We ran r²SCAN + T-matrix and Boltzmann transport on the point defect Mg_Si in silicon (Si) (charge state -2, free-carrier scattering neglected, defect concentration 1 × 10²⁰ cm⁻³, T = 300 K, RTA) (remark: this method missed its lab check on dopants that give free carriers) and found that its phonon frequency (below which 50% of the heat is carried) is 1.7 THz and its phonon mean free path (below which 50% of the heat is carried) is 1200 nm.
We ran transition-state theory on rev-vdW-DF2//r²SCAN+rVV10 on Mo(CO)6 adsorbed on a full inhibitor layer of bis(dimethylamino)dimethylsilane (bound by SiMe2(NMe2)2 + H* → SiC4H12N* + C2H7N; 2.1 per nm²), less one molecule per cell, on OH-terminated amorphous SiO2 (4.1 OH nm⁻²) (supercell area 1.45 nm², p_gas = 10 Pa) (remark: not checked against measurements; one patch of a glass that a learned potential made; the reference layer relaxed to a lower form; the slab has a lower form; with estimated vibrations) and found that its log10 of the equilibrium fractional coverage by the intact molecule, ignoring reactions (250 °C) is -8.6.
We ran r²SCAN+rVV10 on a pseudomorphic Os overlayer on Rh(110) and found that its biaxial misfit strain (positive if stretched) (against fcc (110) at the same volume per atom) is -0.8 %.
When an adlayer of CH3 on Si/Ti-terminated Ti5Si3(0001) (1.44 nm² cell) is calculated with optB88-vdW//rev-vdW-DF2 (remark: not checked against measurements), the mean adsorption energy per adsorbate (negative if bound) (2.8 per nm²) is -2.78 eV.
When the dissociation of SiHOCH(CH2N(CH3)2)(CH3)* into dmap* and SiH* on Ni/Si-terminated NiSi(111) (dmap: 1-dimethylamino-2-propoxide) is calculated with optB88-vdW//rev-vdW-DF2 (remark: the same calculation in rev-vdW-DF2 missed its lab check; the surface itself rearranges; the saddle has no imaginary mode on a rigid slab; the barrier may be too low, as DFT didn't follow the whole path), the activation barrier from the adsorbed reactant is 0.01 eV.
When a Si atom (bonded to 1 F at 1.59 Å and 3 C at 1.86 to 1.87 Å; bonded to the added F; 0.8 Å into the 4H-SiC from the interface at the Si face (0001) of 4H-SiC) at a Si dangling bond (backed by three C) with added F (charge 0; 0.1 Å into the 4H-SiC from the interface at the Si face (0001) of 4H-SiC) in a stack of model 2 of SiO2 on polar 4H-SiC surfaces is calculated with r²SCAN ΔSCF on HSE06 geometries (remark: atoms' shifts narrowly missed their lab check; one small model of the interface; the frozen core made Si's shifts 12% too large in test molecules), the core-level Si 2p binding-energy shift (relative to the mean line inside the 4H-SiC without the defect) is 0.73 eV.
When aqueous Ti–N bond cleavage by H2O2 (O–O bond intact) in the Ti(OH)3-NH2 cluster model of an oxidized titanium nitride surface (1 M etchant, 3 more waters treated explicitly, bond from the metal to the incoming group forms first) is calculated with ωB97M-V/C-PCM//B3LYP-D4 (remark: this method missed its lab check; includes the metal's uptake of water; the metal may hold too few waters), the Gibbs energy of the reactant complex relative to the separated reactants (25 °C) is -13.2 kJ/mol, the Gibbs energy of the first transition state relative to the separated reactants (Ti-O forms, 25 °C) is -8.4 kJ/mol, the Gibbs energy of the first intermediate relative to the separated reactants (with the bond whole and a new group other than water on the metal, 25 °C) is -20.0 kJ/mol, the Gibbs energy of the second transition state relative to the separated reactants (H transfer, 25 °C) is 40.1 kJ/mol, the Gibbs energy of the second intermediate relative to the separated reactants (with the bond whole and a new group other than water on the metal, 25 °C) is -20.7 kJ/mol and the Gibbs energy of the third transition state relative to the separated reactants (Ti-O forms and H transfer, 25 °C) is -20.3 kJ/mol.
We ran RPBE//rev-vdW-DF2 on the H-transfer step from adsorbed CHCH2CHC to the Rh(211) surface, CHCH2CHC* → CCH2CHC* + H* (remark: not checked against measurements) and found that its reaction energy (each species adsorbed separately) is -0.20 eV.
We ran RPBE//rev-vdW-DF2 on CH3NCH2 on the Si-terminated (021) facet of TiSi2 in the C49 structure (axis convention a < c < b) (remark: the same calculation in rev-vdW-DF2 missed its lab check) and found that its adsorption energy (negative if bound) is -0.70 eV and its formation energy (against CH4(g), NH3(g) and H2(g)) is 2.62 eV.
When the gas-phase dissociative ionization e⁻ + Te(vinyl)2 → Te(vinyl)⁺ + C2H3 + 2 e⁻ is calculated with PBE0-D3(BJ)//ωB97X-D3(BJ) (remark: not checked against measurements), the thermochemical threshold energy at 0 K is 10.79 eV.
When wurtzite ZnO alloyed with Be at 16.7% of the cation sites (no applied stress, one SQS realization with cell contents Zn40Be8O48, uniformly poled (one domain)) is calculated with r²SCAN+rVV10 (remark: this method missed its lab check), the piezoelectric constant d33 is 9.5 pm/V, the piezoelectric constant d31 is -4.8 pm/V, the piezoelectric constant d15 is -10.4 pm/V and the piezoelectric constant d33,f of a clamped film (along c) is 4.95 pm/V.
We ran PBEsol (partly with r²SCAN force constants) + T-matrix and Boltzmann transport on Fe on In's site in zinc-blende InP (F-43m) (neutral, 5 unpaired electrons, 1e20 defects/cm³) (remark: the same calculation in r2SCAN missed its lab check; leaves out scattering by the defect's spin or reorientation) and found that its lattice thermal conductivity at 200 K is 40.8 W/(m K), its lattice thermal conductivity at 400 K is 21.5 W/(m K) and its lattice thermal conductivity at 600 K is 13.8 W/(m K).
When the point defect H_i in cubic yttrium oxide (charge -1, C3 symmetry, local vibrational mode: the highest of 2, 2-fold degenerate) is calculated with r²SCAN, the share of the mode's kinetic energy (on the defect's H) is 0.97.
When P42/nmc-phase Hf0.5Zr0.5O2 with 1.56% O-site vacancies left uncompensated (epitaxially strained to the (001) plane of the polar phase at -2% biaxial strain, in its own lowest-energy orientation, single Hf16Zr16O63 SQS) is calculated with r²SCAN+rVV10, the density is 8.362 g/cm³ and the effective polar phonon frequency is 182 cm-1.
We ran HSE06 on r²SCAN+rVV10 geometries on a parallel two-layer stack with ZrS2 (AbC) below and SnS2 (AbC) above (registry given bottom first, anions in caps, strained to a shared lattice constant a) (remark: not checked against measurements) and found that its computed band gap is 1.9 eV.
When dissolved Mo in Ta2C (P-3m1) (rich limits set by the pure elements or spontaneous vacancies, ignoring other compounds) is calculated with RPBE on r²SCAN geometries (remark: the same calculation in r2SCAN missed its lab check), the equilibrium activation energy of diffusion by Ta vacancies, from its most stable site (Ta-rich) is 8.20 eV and the equilibrium activation energy of diffusion by Ta vacancies, from its most stable site (C-rich) is 7.21 eV.
When an N atom (bonded to 2 C; accepting an H bond from N) of gaseous N,N'-dimethyl-2,4-pentanediimine (enamine) (Hnacnac) (isolated molecular species) is calculated with r²SCAN+rVV10, the shortest bond length N-C is 1.30 Å, the longest bond length N-C is 1.45 Å and the hydrogen-bond length from H to its acceptor (accepted from N) is 1.76 Å.
When dissociative ionization of gaseous Mo(O)H into MoH + O⁺ + 2 e⁻ by electron impact is calculated with PBE0-D3(BJ)//ωB97X-D3(BJ) (remark: not checked against measurements), the thermochemical threshold energy at 0 K is 19.45 eV.
We ran RPBE//rev-vdW-DF2 on the conversion of adsorbed CH2CCHC(CH2)O and adsorbed oxygen into adsorbed CH2C(O)CHCCH and adsorbed OH on Mo(110) (remark: not checked against measurements) and found that its reaction energy (each species adsorbed separately) is 0.33 eV.
We ran ωB97M-V//ωB97X-D3(BJ) on the gas-phase dissociation MoO2Cl2(NMe3)⁺ (in loosely held pieces) → MoO2Cl(NMe3) + Cl⁺ (remark: not checked against measurements) and found that its dissociation energy at 0 K is 7.91 eV.
We ran r²SCAN+rVV10 on phosphorus ad-atom on a single freestanding sheet of 2H-phase MoSe2 and found that its most stable charge with Fermi level in mid gap is 0.00 e.
We ran PBEsol on 4H hexagonal NdScO3 (stress-free) (remark: not checked against measurements; the 4H hexagonal cell's phonons weren't tested) and found that its energy relative to the perovskite phase is 590.2 meV per formula unit.
When SiBrCl2 adsorbed on the Si-terminated (112) surface of tetragonal MoSi2 is calculated with rev-vdW-DF2, the shortest bond from adsorbate Si to surface Si is 2.34 Å, the Cl-Si bond length within the adsorbate is 2.07 Å and the Si-Br bond length within the adsorbate is 2.25 Å.
We ran RPBE//rev-vdW-DF2 on the reaction AlH2(acac)* → AlH(acac)* + H* on Ni(111) (acac: acetylacetonate) (remark: a bond is so stretched that an adsorbate may be little more than its pieces; a pose with a barely broken bond is lower) and found that its activation barrier from the adsorbed reactant is 0.00 eV.
When a single layer of SnS-type GeSe (biaxial strain ε = -1%, relaxation started from a polar configuration) is calculated with LDA (remark: not checked against measurements), the lattice constant along the armchair axis is 3.986 Å, the lattice constant along the zigzag axis is 3.874 Å, the thickness between its outer atomic planes is 2.65 Å, the polar displacement of the metals along the armchair axis is 0.200 Å, the in-plane 2D polarization is 265 pC/m and the effective charge of a metal atom over its polar displacement is 6.4 e.
We ran transition-state theory on rev-vdW-DF2//r²SCAN+rVV10 on the reaction Ru(tmm)(CO)3 → Ru(tmm)(CO)2* + CO* (Ru(tmm)(CO)3 = tricarbonyl(trimethylenemethane)ruthenium) on clean (0001) surface of ruthenium (supercell area 1.01 nm², p_gas = 10 Pa) (remark: this method missed its lab check on sticking probabilities; an unconfirmed saddle; the adsorbed molecule has a nearly broken bond; the product can fall back, so it assumes a further step that takes 1 s; with estimated vibrations) and found that its log10 of the net rate per site in s⁻¹, ignoring competing reactions (150 °C) is 0.9, its log10 of the net rate per site in s⁻¹, ignoring competing reactions (250 °C) is 0.9, its log10 of the net rate per site in s⁻¹, ignoring competing reactions (350 °C) is 0.8 and its log10 of the net rate per site in s⁻¹, ignoring competing reactions (450 °C) is 0.8.
When the transition state of the gas-phase reaction HN(CH3)2 + SiH(NH2)3 → H2 + Si(NH2)3(N(CH3)2) (singlet path; second reactant: a molecular model of a hydride on nitride; surface modeled: silicon nitride) is calculated with ωB97X-D3(BJ), the H-N distance (breaking bond) is 1.21 Å, the H-N Mayer bond order (breaking bond) is 0.46, the Si-H distance (breaking bond) is 2.04 Å, the Si-H Mayer bond order (breaking bond) is 0.42, the H-H distance (forming bond) is 1.14 Å and the H-H Mayer bond order (forming bond) is 0.49.
We ran ωB97M-V/C-PCM//B3LYP-D4 on the aqueous reaction Si(OH)2(OSiH3)(CH2NH2) + H2O → Si(OH)3(CH2NH2) + SiH3(OH) (undissociated molecules at 1 mol/L in pure water, no explicit solvent) (remark: checked against only a few measurements) and found that its Gibbs energy of reaction at 25 °C is -32.8 kJ/mol.
We ran PBEsol on r²SCAN+rVV10 geometries on the (11-20)-plane 180° domain wall of wz-Al0.500Ga0.500N (armchair polarity-inversion boundary, single sample of random alloy occupancy over 240 sites) (remark: not checked against measurements) and found that its wall energy is 337 mJ/m² and its mean barrier for the wall to move one step, held flat is 305 mJ/m².
We ran PBE0-D3(BJ)//ωB97X-D3(BJ) on gaseous HfHF2⁻ (singlet, anion of: difluorohydridohafnium) and found that its electronic energy of the triplet relative to the singlet is 0.41 eV.
When IrCuB (Fdd2) (r2SCAN structure, axes c < a < b) is calculated with r²SCAN + Boltzmann transport with a constant relaxation time (remark: this method missed its lab check on Hall coefficients for a constant mean free path), the ordinary weak-field Hall coefficient at 295 K (negative if electron-like) (field along a) is 2.66 ×10⁻¹⁰ m³/C, the ordinary weak-field Hall coefficient at 295 K (negative if electron-like) (field along b) is -3.79 ×10⁻¹⁰ m³/C, the ordinary weak-field Hall coefficient at 295 K (negative if electron-like) (field along c) is 3.88 ×10⁻¹⁰ m³/C and the ordinary weak-field Hall coefficient at 295 K (negative if electron-like) (averaged over directions) is 0.919 ×10⁻¹⁰ m³/C.
When the gas-phase reaction InF3(OMe2) → InF3 + Me2O is calculated with a collision-limit estimate on ωB97M-V//PBE0-D3(BJ) (remark: not checked against measurements), the log10 of an upper bound on the high-pressure rate constant in s⁻¹ (200 °C) is 4.6, the log10 of an upper bound on the high-pressure rate constant in s⁻¹ (300 °C) is 6.8 and the log10 of an upper bound on the high-pressure rate constant in s⁻¹ (400 °C) is 8.3.